First-principles data

single Mn atom inserted into an amorphous SiN:H network with 20 at.% H, q = +2, average of the lowest-energy sites of the cells by r2SCAN (remark: the glass is a bond-switching model; the guest binds to a flaw of the glass in some cells) -> Bader charge on the Mn atom 1.39 e, total magnetic moment 5 μB
isolated Hf atom adsorbed at the B-type ledge of Ru(0001) (triangular microfacet geometry) by transition-state theory on RPBE with PBEsol's prefactor (remark: the same calculation in r2SCAN+rVV10 missed its lab check on barriers; the prefactor is assumed, and may be tenfold off) -> Γ$_{ex}$ per path for step descent at 25 °C 31 s⁻¹, Γ$_{ex}$ per path for step descent at 100 °C 4500 s⁻¹, Γ$_{ex}$ per path for step descent at 250 °C 1.3e+06 s⁻¹, Γ$_{ex}$ per path for step descent at 400 °C 3.1e+07 s⁻¹
gaseous SiH2(NHMe2), name: (dimethylamine)dihydridosilicon by G0W0@ωB97X-D3(BJ)//ωB97X-D3(BJ) (remark: not checked against measurements) -> IE of occupied level 10, numbered from the top with degenerate levels merged 22.4 eV, IE of occupied level 11, numbered from the top with degenerate levels merged 24.1 eV, IE of occupied level 12, numbered from the top with degenerate levels merged 30.0 eV
amorphous Ga2O3, O atom (bonded to 3 Ga at 1.84 to 1.94 Å) (the 3rd highest in coupling of 3 such), defect-free, quenched sample 7 by r2SCAN (remark: such values missed their lab check; a learned potential made the glass) -> ¹⁷O NMR quadrupolar coupling parameter C_Q 4.45 MHz, asymmetry parameter of the nuclear quadrupole interaction 0.52
gaseous POBr, name: bromooxophosphorus by binary-encounter-Bethe (BEB) theory on G0W0 levels//ωB97X-D3(BJ) (remark: not checked against measurements) -> electron-impact ionization rate constant (Maxwellian EEDF, T$_{e}$ = 2 eV) 1.9e-16 m³/s, electron-impact ionization rate constant (Maxwellian EEDF, T$_{e}$ = 3 eV) 1.7e-15 m³/s, electron-impact ionization rate constant (Maxwellian EEDF, T$_{e}$ = 5 eV) 1.2e-14 m³/s, electron-impact ionization rate constant (Maxwellian EEDF, T$_{e}$ = 10 eV) 6.1e-14 m³/s
gaseous YH(NMe2)2⁺, doublet, cation of: bis(dimethylamido)hydridoyttrium by ωB97X-D3(BJ) -> ZPE 4.539 eV
pristine (100) face of MgO, ordered monolayer of the alcohol C10H5F17O (R-OH → RO* + H*, R = 1H,1H,2H,2H-perfluorodecyl, H* on a surface anion) by r2SCAN+rVV10 on rev-vdW-DF2 geometries (remark: this kind of calculation missed its lab check; at one density or more, protons moved, so the layer isn't quite the equation's product) -> most stable coverage by energy per molecule (among 2.84, 3.25 and 3.79) 3.25 molecules/nm²
Rh (Fm$\bar{3}$m), random substitution of rhodium by vanadium, c = 12.0/100 per lattice site by PBEsol -> Fermi-level DOS per atom 1.1 states/(eV atom)
NbC (Fm$\bar{3}$m), interstitial Ge atom (Ge$_{i}$) by r2SCAN (remark: not checked against measurements; it pushes an atom of C off its site) -> E$_{sol}$(Ge) vs. bulk Ge 7.84 eV
amorphous In-Ga-Zn oxide (In:Ga:Zn = 2:1:2), Ga atom (bonded to 4 O; 3.54 Å from the defect) at interstitial H (charge -1; as H on metal; nearest metals In at 1.8 Å, In at 2.2 Å, Ga at 2.7 Å, Zn at 2.8 Å and Ga at 2.9 Å) by LAK on r2SCAN geometries (remark: such values missed their lab check; a learned potential made the glass; usually not the lowest form at this charge) -> C_Q(⁷¹Ga) -8.2 MHz
interstitial H in amorphous In-Ga-Zn oxide (In:Ga:Zn = 10:1:1), 177-atom sample no. 1 by DD-PBE0 + transition-state theory with r2SCAN prefactors (remark: a learned potential made the glass; the activation energy is too high, to judge by measurements) -> log₁₀(D₀ / cm² s⁻¹) for charge state +1, 100–400 °C -0.8
individual O atom on the (100) surface of Al by r2SCAN+rVV10 (remark: the adatom is metastable, as it's lower once it enters or rearranges the surface; the adatom is partly embedded, or the surface buckles under it) -> shortest distance to an Al atom at the most stable adsorption site 1.80 Å, height h at the preferred adsorption site, above the top atom of the clean surface 0.88 Å, atoms-in-molecules (AIM) charge at the lowest-energy site -1.82 e, absolute Hirshfeld spin moment of the adatom at its most stable site 0.00 μB